tetragonal CFeLa [P4/nmm, No. 129]
functional: PET-OMat-S (machine-learned potential)
highest zone-centre vibration of the computed cell: 542.2 cm⁻¹

monoclinic BrS2Sb2ScSe2 [C2/m, No. 12], -1% uniaxial strain along [010]
functional: r2SCAN+D3(BJ)
energy relative to the unstrained cell: 0.683 meV/atom
uniaxial stress, positive in tension: -0.871 GPa

TiMn2Ga [Fm-3m], +1.2% biaxial strain in the (001) plane
functional: MACE-MPA-0 (machine-learned potential)
lowest optical phonon at the zone centre (negative if imaginary): 192.8 cm⁻¹

rhombohedral ordered Hg0.25Mg0.75S0.75Se0.25 [R3m, No. 160]
functional: r²SCAN
static dielectric constant: 9.0

Rb2CaThS4 [P2/m]
functional: optB88-vdW
formation energy: -2.06 eV per atom

orthorhombic Cs2S2Te [Cmc2_1, No. 36]
functional: LDA
electron effective mass: 0.59 electron masses

cubic Mn2W [Fd-3m, No. 227]
functional: GGA-PBEsol
lowest optical phonon at the zone centre (negative if imaginary): 116.8 cm⁻¹

cubic NiSiTa [F-43m, No. 216]
functional: r²SCAN
lattice constant a: 5.630 Å
density: 9.967 g/cm³
mean distance to the nearest neighbour: 2.438 Å
shortest distance from Ta to its first shell of neighbours: 2.438 Å
longest distance from Ta to its first shell of neighbours: 2.438 Å

monoclinic S4SiTe [P2/m, No. 10]
functional: rev-vdW-DF2
lowest optical phonon at the zone centre (negative if imaginary): 103.9 cm⁻¹

rhombohedral zinc tin nitride [R-3m, No. 166]
functional: r²SCAN
computed band gap: 1.19 eV

full-Heusler Fe2MnSi, +1.2% shear strain between [110] and [001]
functional: HSE
computed band gap: 0.00 eV

tetragonal PtRuSc2 [P4/mmm, No. 123], +3% biaxial strain in the (100) plane, other dimensions held
functional: LDA
remark: doubtful
density of states within about 0.2 eV of the Fermi level: 0.253 states/eV per atom
mean Fermi velocity: 5.060 10⁵ m/s

triclinic AuLu3O6 [P-1, No. 2], on the lattice of Lu3CuO6
functional: HSE12
lowest optical phonon at the zone centre (negative if imaginary): 85.69 cm⁻¹

Al4PAsSb2 [I-4]
functional: BEEF-vdW
volume: 26.0 Å³ per atom

tetragonal Al3Ni2V [P4/mmm, No. 123]
functional: rVV10
density of states within about 0.4 eV of the Fermi level: 0.539 states/eV per atom

orthorhombic CoGe2MnSc [F222, No. 22]
functional: HSE
computed band gap: 0.00 eV

monoclinic Ge4O9Sr [C2, No. 5]
functional: HISS
remark: without LO-TO splitting
highest zone-center phonon: 952 cm⁻¹

cubic GaSiZr6 [Pm-3, No. 200]
functional: PET-OMat-S (machine-learned potential)
remark: without LO-TO splitting
highest zone-center phonon: 235 cm⁻¹

monoclinic B3InSb4 [Cm, No. 8]
functional: LDA
density of states within about 0.2 eV of the Fermi level: 0.106 states/eV per atom

monoclinic ordered NaInS1.5Se0.5 [C2, No. 5]
functional: r²SCAN
volume: 27.4 Å³ per atom

cubic Br3PSr3 [Pm-3m, No. 221]
functional: GGA-PBEsol
computed smallest direct gap: 1.359 eV

rhombohedral ordered Sc0.5Al0.5N [R3m, No. 160]
functional: DD-PBE0
computed band gap: 4.24 eV

tetragonal AlMgPt2Sr [I-4m2, No. 119]
functional: optPBE-vdW
density of states within about 0.2 eV of the Fermi level: 0.421 states/eV per atom

monoclinic ordered CdS0.25Te0.75 [Cm, No. 8]
functional: GGA-PBEsol
lowest optical phonon at the zone centre (negative if imaginary): 28.38 cm⁻¹

monoclinic ordered Ga0.25Al0.75P0.75Sb0.25 [Cm, No. 8]
functional: HISS
bulk modulus: 83 GPa

rhombohedral As2LaPd [R-3m, No. 166]
functional: r²SCAN
remark: doubtful: it relaxed to a cell whose proportions differ from the given one's by over 8%
bulk modulus: 92 GPa

orthorhombic ordered Si0.75Ge0.25O2 [Pmmm, No. 47]
functional: HSE
remark: without LO-TO splitting
highest zone-center phonon: 955 cm⁻¹

monoclinic ordered Si0.5Sn0.25Ge0.25 [Cc, No. 9], +1% uniaxial strain along [001]
functional: r²SCAN
lowest optical phonon at the zone centre (negative if imaginary): 80.01 cm⁻¹

orthorhombic palladium diselenide [Pnnm, No. 58]
functional: SCAN
density of states within about 0.2 eV of the Fermi level: 0.530 states/eV per atom

orthorhombic AlCuPt [Imm2, No. 44]
functional: EAM (force field)
remark: doubtful: it relaxed to a cell whose proportions differ from the given one's by over 8%
volume: 13.8 Å³ per atom

tetragonal CuGe2IrSr [I-4m2, No. 119]
functional: HSE
density of states within about 0.2 eV of the Fermi level: 0.372 states/eV per atom

tetragonal ordered AlZr0.5Ti0.5 [P4mm, No. 99]
functional: GGA-PBEsol
formation energy: -0.19 eV per atom